First-principles data

* Pt(111) (clean surface), ordered monolayer of the thiol C4H10S (R-SH → RS* + ½ H2, R = butyl), molecules packed at 5 per nm², 1 to a cell: rev-vdW-DF2 number of gauche defects in the chains 0 per cell, average number of bonds to the surface 2 per molecule, mean bond length between adsorbate S and surface Pt 2.32 Å